Calculated properties

r2SCAN+rVV10 gives single W atom on freestanding monolayer 1H-MoTe2 with an O_Te substitutional defect in the upper face (remark: not checked against measurements; the top is a crossing of two electronic states; assumes that the spin changes freely) a barrier to pass through the sheet from where it lands (from above) of 4.91 eV and a barrier to pass through the sheet from where it lands (from below) of 0.87 eV.

r2SCAN+rVV10 predicts that the reaction Si-H + HF → Si-F + H2 of one molecule with one Si-H bond in hydrogenated amorphous silicon nitride (SiN:H) with 20% H (modelled as Si44N62H26) (at one 1.48 Å bond picked for a low transition state, with the attacked Si bonded to H at 1.48, N at 1.71, N at 1.76 and N at 1.79 Å, and the leaving H to 1 Si, in the product) (remark: the glass is a bond-switching model) has a Bader charge of the attacked Si of 3.13 e and a Bader charge of the molecule's F of -0.87 e.

HSE06 on r2SCAN+rVV10 geometries predicts that Pca2₁ ZrO2 with 12.5% Sb on cation sites, compensated by vacancies on 3.12% of O sites (zero pressure, single Zr28Sb4O62 SQS realization, uniform (no nucleation or domain walls) switching through the tetragonal phase) (remark: not checked against measurements; probably an upper bound) has a switching barrier of 35.0 meV per formula unit.

r2SCAN+rVV10 gives hexagonal GaN (layered, basal planes fixed flat) with 6.25% Ca cation-site occupancy and a compensating N-site vacancy fraction of 2.08% (cell and ions relaxed to zero stress, single Ga45Ca3N47 SQS cell) a volume per cation site of 22.60 Å³ and a c/a ratio of 1.379.

harmonic transition-state theory on optB88-vdW//rev-vdW-DF2 gives W(C2H5)F5* → WF5* + C2H5* on W(110) (remark: the same calculation in rev-vdW-DF2 missed its lab check on barriers; only an estimate, as no saddle converged; a reactant or product has no intact minimum) a log10 of the backward rate constant in s⁻¹ (300 °C, per site at unit coverages) of 0.0.

PBE0-D3(BJ)//ωB97X-D3(BJ) gives gaseous FeCpCl(CO)2⁻ (doublet, anion of: dicarbonylchloro(cyclopentadienyl)iron) an electronic energy of the quartet relative to the doublet of 0.20 eV.

rev-vdW-DF2//r2SCAN+rVV10 predicts that the etch step Cl2(g) → Cl (on 1 As) + Cl (on 1 Ga) (Cl2 breaking its Cl-Cl bond) on bare GaAs(110) (1.35 nm² cell) (remark: not checked against measurements) has a reaction energy (from the separated reactants to the product) of -2.66 eV.

ωB97M-V/SMD//B3LYP-D4 with 12 explicit outer waters and a learned potential's vibrations gives the aqueous conversion of [In(C3H5NO2S)(H2O)4]⁺ (octahedral, singlet, ligand bound by 1 amine N and 1 thiol S) to [In(C3H5NO2S)(H2O)5]⁺ (capped trigonal prismatic, singlet, ligand bound by 1 amine N and 1 thiol S) (balanced by liquid water; ligand, in any protonation state: L-cysteinate) (remark: not checked against measurements; unsure by about 10 kJ/mol) a standard Gibbs energy change at 25 °C of 19.0 kJ/mol.

optB88-vdW//rev-vdW-DF2 gives adsorbed CH3C on the Al-terminated (001) surface of θ-CuAl2 (in-plane cell area 1.46 nm²) (remark: not checked against measurements) a mean formation energy per adsorbate (0.7 per nm², against CH4(g) and H2(g)) of 1.39 eV and a mean formation energy per adsorbate (2.7 per nm², against CH4(g) and H2(g)) of 1.30 eV.

r2SCAN+rVV10 gives Pca2₁ Hf0.5Zr0.5O2 with 6.25% Y on cation sites, compensated by vacancies on 1.56% of O sites (Hf15Zr15Y2O63 SQS (one configuration), (001) film, in-plane strain -3% biaxial, single domain, long axis labelled 1, polarization axis labelled 3 with its sense taken from the fluorite parent) a clamped-ion elastic constant C33 of 458 GPa.

r2SCAN + spin-orbit coupling + Boltzmann transport predicts that SnTi2C MAX phase (remark: the same calculation in r2SCAN missed its lab check) has an electron mean free path at 295 K, as ρλ over the phonon-limited resistivity (along a) of 9.40 nm, an electron mean free path at 295 K, as ρλ over the phonon-limited resistivity (along c) of 9.78 nm, a current-weighted electron mean free path at 295 K (along a) of 10.0 nm and a current-weighted electron mean free path at 295 K (along c) of 10.2 nm.

PBE0-D3(BJ)//ωB97X-D3(BJ) gives the gas-phase dissociative ionization e⁻ + MeCpH → MeCp + H⁺ + 2 e⁻ (parent molecule: 1-methylcyclopentadiene) a thermochemical threshold energy at 0 K of 16.89 eV.

B3LYP-D4/C-PCM gives the intermediate in the aqueous cleavage of the Ge-Ge bond of GeF3-GeH3 (a cluster model of germanium) by HF (3 further explicit waters, etchant at 1 mol/L, associative path; at this point: adduct) a Ge-Ge distance (bond to the leaving group) of 2.443 Å.

ωB97M-V//PBE0-D3(BJ) gives the gas-phase reaction GaCl3(NHMe2) → GaCl3 + HNMe2 (remark: this method missed its lab check) a bond dissociation enthalpy at 298 K of 156.6 kJ/mol, a Gibbs energy of reaction at 298 K and 1 bar of 108 kJ/mol, a Gibbs energy of reaction at 500 K and 1 bar of 73 kJ/mol and a Gibbs energy of reaction at 700 K and 1 bar of 39 kJ/mol.

RPBE gives Ir in Fm-3m, #225 (tensile loading in the [100] direction, uniaxial stress state) (remark: past the first instability in r2SCAN) a true tensile stress (at 27.5% tensile strain) of 44.9 GPa and a true tensile stress (at 30% tensile strain) of 44.2 GPa.

r²SCAN predicts that Co substituting for Al at the Σ3 (112)[1-10] symmetric tilt grain boundary in RuAl with the CsCl structure (solute replacing Al at 1.4 Å from the GB plane, coverage of 1 atom per 0.87 nm²) (remark: not checked against measurements; the host has moments that may be an artifact) has a segregation energy from a substitutional site in bulk RuAl (negative if bound) of -0.15 eV.

LAK on r2SCAN geometries predicts that an O atom (neighbours Zn at 1.98 Å (which has 4 O), In at 2.06 Å (4 O), In at 2.18 Å (6 O), In at 2.20 Å (6 O); 3.22 Å from the defect) at an O vacancy (charge +1; the missing O was bonded to 3 In and 1 Zn; nearest metals Zn at 2.0 Å, In at 2.1 Å, In at 2.5 Å, In at 3.0 Å and Zn at 3.6 Å) in amorphous In-Ga-Zn-O (In:Ga:Zn = 4:2:3) (remark: a learned potential made the glass; it may ionize in a larger cell; this form is never the stable one in HSE06) has a net s spin on the atom (in its PAW sphere) of 0.004 electrons and a net p spin on the atom (in its PAW sphere) of 0.036 electrons.

r2SCAN+rVV10//rev-vdW-DF2 gives the reaction CH2NH* → CH2* + NH* on Mo/N-terminated β-Mo2N(001) (remark: not checked against measurements) a reaction energy (each species adsorbed separately) of -0.25 eV.

RPBE ΔSCF on r2SCAN+rVV10 geometries predicts that a C atom (bonded to 3 H and N; one of 6 alike) of intact adsorbed HfCp(NMe2)3 on adsorbate-free cubic-phase TaN(100) with structural distortion (coverage 0.65 × 10¹⁴ cm⁻²) (remark: not checked against measurements; the thin slab distorts; the surface is metastable, as it has a lower form; the slab is probably too thin, so it may be 0.4 eV off; a bond of the surface opens) has a core-level C 1s binding-energy shift (relative to C bonded to 3 H and N in gaseous HfCp(NMe2)3, after adding the adsorbate-free surface's work function) of -1.40 eV.

HSE06 on r2SCAN geometries predicts that SiGe (F-43m) with Bi replacing 3.7% of the Ge atoms (8.7×10²⁰ cm⁻³) (ordered-alloy model without spin-orbit coupling, periodic arrangement of neutral dopant atoms, undoped bulk r2SCAN cell dimensions) (remark: not checked against measurements) has a number of free electrons per dopant of 1 and a calculated band gap of the undoped host of 1.100 eV.

RPBE + dilute-defect thermodynamics gives antisite Al on the Os sublattice (Al_Os) in AlOs in Pm-3m, #221 (remark: not checked against measurements) an effective formation energy at low temperature (stoichiometric crystal) of 0.98 eV.

scalar-relativistic Hartree-Fock gives an isolated pair of neutral Ne and Sr atoms (lowest electronic state found, classical scattering by the repulsive part of the potential, by centre-of-mass energy) (remark: not checked against measurements) a momentum-transfer cross section (at 100 eV) of 3.18 Å², a momentum-transfer cross section (at 300 eV) of 1.80 Å², a momentum-transfer cross section (at 1000 eV) of 0.887 Å² and a momentum-transfer cross section (at 3000 eV) of 0.397 Å².

HSE06 gives the Sigma 17 (410)[001] symmetrical tilt GB in silicon with the diamond structure (remark: not checked against measurements) a work of separation of 2.43 J/m².

scalar-relativistic ωB97M-V predicts that a free pair of neutral lanthanum and tungsten atoms (lowest state found, classical two-body scattering using the repulsive portion of V(R), COM collision energy) (remark: not checked against measurements) has a momentum-transfer cross section (at 100 eV) of 5.50 Å², a momentum-transfer cross section (at 300 eV) of 3.70 Å², a momentum-transfer cross section (at 1000 eV) of 2.17 Å² and a momentum-transfer cross section (at 3000 eV) of 1.23 Å².

ωB97X-D3(BJ) gives gaseous SbH2(OEt)⁻ (doublet, anion of: ethoxodihydridoantimony) a shortest Sb-H distance (center to ligand) of 1.720 Å, a longest Sb-H distance (center to ligand) of 1.810 Å, a Sb-O distance of 2.245 Å, a H-Sb-H angle of 85 degrees, a smallest H-Sb-O angle of 81 degrees and a largest H-Sb-O angle of 140 degrees.

r²SCAN predicts that Mo-site Ga at the energy barrier top for 1/2[1-11] shear on (110) in Mo in Im-3m, #229 has a Bader charge of Ga (on the site nearest the fault plane) of -0.27 e, a distance from Ga to its nearest atom (on the site nearest the fault plane) of 2.712 Å, a Bader charge of Ga (far from the fault) of -0.22 e, a distance from Ga to its nearest atom (far from the fault) of 2.76 Å and a relaxation volume (far from the fault) of -1.3 Å³.

PBE0-D3(BJ)/SMD//B3LYP-D4 with no outer waters gives the aqueous equilibrium [Cu(H2O)4]⁺ + C10H12N2O8⁴⁻ ⇌ [Cu(C10H12N2O8)(H2O)]³⁻ + 3 H2O (ligand, in any protonation state: ethylenediaminetetraacetate) (remark: the same calculation in ωB97M-V/SMD missed its lab check; the method's mean absolute error on like measurements is 8.8 log units) a log10 of the binding constant at 25 °C of 23.7.

r2SCAN+rVV10 gives the reaction Sc* + 3 F* + 3 Hacac(g) → Sc vacancy + Sc(acac)3(g) + 3 HF(g) at a top Sc atom (originally bonded to 6 F) on hexacoordinate site on the (100) face of ScF3 (surface area of 1.62 nm² per cell) (remark: this method missed its lab check on which materials etch; includes a rearrangement of the surface; the vacancy's form may be peculiar to r2SCAN+rVV10) an overall reaction energy per atom removed of 3.29 eV.

HSE06 predicts that an ordinary bond between two Si atoms close to where nitrided SiO2 meets the (001) face of silicon (1.2 Å into the Si from interface 1, total charge 0, reaction: Si-Si + NH3 → Si-NH2 + H-Si) (remark: one path at one site in one model; not checked against measurements) has an energy of the initial state relative to the neutral site alone and NH3 in the gas of 0.22 eV, an energy of the transition state relative to the neutral site alone and NH3 in the gas of 2.36 eV and an energy of the final state relative to the neutral site alone and NH3 in the gas of 0.94 eV.

scalar-relativistic r2SCAN predicts that a free pair of neutral vanadium and silver atoms (lowest-energy state found, μ > 0 for Ag(δ+) polarity) has a dipole moment (1.2 Å apart) of -3.69 D, a dipole moment (1.3 Å apart) of -1.79 D, a dipole moment (1.4 Å apart) of -1.28 D, a dipole moment (1.5 Å apart) of -1.21 D, a dipole moment (1.6 Å apart) of -1.38 D and a dipole moment (1.8 Å apart) of -1.58 D.

HSE06 on r2SCAN+rVV10 geometries predicts that rs-Al0.67Sc0.33N doped with 12.5 cat.% Ca and compensated by V_N on 4.17% of the N sites (cell and ions relaxed to zero stress, single Al26Sc16Ca6N46 SQS cell) (remark: the same calculation in r2SCAN+rVV10 missed its lab check) has an energy relative to the wurtzite phase of 98.9 meV per formula unit.

r2SCAN with HSE06 band edges predicts that Hf-site Na (Na_Hf) in ordered Hf0.5Zr0.5O2 in P2_1, #4 (ordered alloy) has a zero phonon line (electron capture at charge -1) of 4.19 eV, a relaxation energy (electron capture at charge -1) of 3.79 eV, a mean phonon energy (electron capture at charge -1) of 49 meV, a lower bound on the Huang Rhys factor (electron capture at charge -1) of 77.4 and a classical barrier to nonradiative capture (electron capture at charge -1) of 0.01 eV.